Calculated properties

Calculations on the neutral Cu(i) defect in trigonal AcHgO6I [P312, No. 149] (27 atoms per supercell, pure elements as reference) with BLYP (remark: doubtful: it includes the strain energy of another functional's geometry) yield a defect formation energy of 2.01 eV.

With HSE06, we obtain for the neutral Vac(Pd) defect (site 1 of 5) in tetragonal Pd12In3Sb (palladium indium antimonide) [P4/mmm, No. 123] (32 atoms per supercell, pure elements as reference) (remark: doubtful: it includes the strain energy of another functional's geometry) a defect formation energy of 1.35 eV.

Calculations on monoclinic ordered MgS0.25Te0.75 [Cm, No. 8] with HSE06 yield a calculated VBM–CBM gap of 2.63 eV.

Calculations on the (11-20) facet of trigonal LiBaInCl6 (lithium barium indium chloride) [P312, No. 149] (film 13.1 angstroms in thickness) with PBEsol yield a conduction band minimum below the vacuum level of 4.22 eV.

Calculations on orthorhombic Pb2SBr2 [Cmcm, No. 63] with LDA yield an orientationally averaged effective hole mass (harmonic average) of 0.848 m_0.

Calculations on the As(Se) defect (4-fold site) in orthorhombic CuBiSe2 (copper bismuth selenide) [Pnma, No. 62] (1-in-16 replacement) with r2SCAN yield an a-axis length of 6.550 Å, a cell parameter along the b axis of 4.104 Å, a unit-cell parameter c of 14.98 Å, an average bond length at the dopant site (2 nearest neighbors) of 2.357 Å and an atomic volume change ΔΩ/Ω_0 of 0.145 %.

With optB86b-vdW, we obtain for the P(Ge) defect in orthorhombic SrMgGe (strontium magnesium germanide) [Pnma, No. 62] (1-in-8 replacement) (remark: doubtful: it includes the strain energy of another functional's geometry) a substitution energy E_sub of -0.48 eV.

Calculations on the (001) facet of orthorhombic LaO3 (lanthanum oxide) [Cmcm, No. 63] (film 6.2 angstroms in thickness) with PBEsol yield a vacuum work function of 3.93 eV.

Calculations on the (100) surface of CaGa2SiN4 [I-42m] (12.3 Å film) with HISS+SOC yield an IP of 6.52 eV.

Calculations on the (10-10) facet of hexagonal Ca3Bi2Sb (calcium bismuth antimonide) [P6_3/mcm, No. 193] (film 21.5 angstroms in thickness) with r2SCAN yield a mean nearest-neighbour distance of 3.223 Å, a film thickness t from the outermost nuclear positions of 20.20 Å and a closest atom–atom distance of 3.080 Å.

With AM05, we obtain for antiperovskite MgCo3C a near-Fermi-level density of states (DOS, window half-width ≈ 0.4 eV) of 0.958 states/eV per atom, a spin polarization near the Fermi level of -30.21 % and a maximum local spin moment of 0.381 Bohr magnetons.

With PBEsol, we obtain for the neutral Vac(Sb) defect (site 2 of 2) in tetragonal ordered LaP0.2Sb0.8 [I4/mmm, No. 139] (30 atoms per supercell, pure elements as reference) a defect formation energy of 2.96 eV.

Calculations on monoclinic PbSnSSe [Cm, No. 8] with PBEsol yield a formation energy of -0.48 eV atom⁻¹.

Calculations on vanadium replacing W (next to 6 S) in hexagonal ordered W0.5Mo0.5SSe [P-6m2, No. 187] (1-in-6 replacement) with MS-B86bl (remark: doubtful) yield a total spin moment m_s of the cell of 0.297 Bohr magnetons and a maximum local spin moment of 0.225 Bohr magnetons.

Calculations on a hexagonal Rh-Co compound RhCo3(0001) slab [P6_3/mmc, No. 194] (film 8.1 angstroms in thickness) with PBEsol yield a specific surface energy of 2.41 J/m^2.

With PBEsol, we obtain for a (110) film of Ni2CuSb (about 10 Å thick, with Zn for the outermost Cu) a vacuum work function of 4.60 eV.

Calculations on the (100) surface of In3Ga2Sb5 [I-4m2] (6.7 Å film) with optPBE-vdW (remark: doubtful: the gap is so narrow that the bands may be crossed or inverted) yield a calculated VBM–CBM gap of 0.07 eV.

With SCAN+rVV10, we obtain for Bi substituting for Sn in Pb3SnS4 [Pm] (1 in 4) a calculated HOMO-LUMO gap of 0.000 eV.

With PBEsol+DMFT, we obtain for corundum-type V2O3 [R-3c] a maximum long-time d-shell magnetic moment in the paramagnetic phase of 1.610 Bohr magnetons, a largest instantaneous d-shell magnetic moment of 2.056 Bohr magnetons and a ratio of the quasiparticle effective mass to the band mass of 4.788.

With N12, we obtain for the (010) facet of orthorhombic Hf3Se (hafnium selenide) [Cmcm, No. 63] (film 10.2 angstroms in thickness) (remark: doubtful: it includes the strain energy of another functional's geometry) a specific surface energy of 2.15 J/m^2.

With HSEsol, we obtain for the (110) facet of orthorhombic BaCaZnAs2 (barium calcium zinc arsenide) [Cmc2_1, No. 36] (film 8.4 angstroms in thickness) an IP of 3.36 eV.

Calculations on the Os(Ru) defect in tetragonal Ta-Ru-Ni-Sn compound Ta2RuNiSn2 [I-42d, No. 122] (1-in-4 replacement) with WC (remark: doubtful: it includes the strain energy of another functional's geometry) yield a substitution energy E_sub of 0.32 eV.

With HSE12s, we obtain for the (001) facet of tetragonal YRu4P2 (yttrium ruthenium phosphide) [P4_2/mnm, No. 136] (film 9.4 angstroms in thickness) a calculated VBM–CBM gap of 0.00 eV.

With HISS, we obtain for the (110) surface of CsVCl6 [F-43m] (7.1 Å film) a conduction band minimum below the vacuum level of 5.91 eV.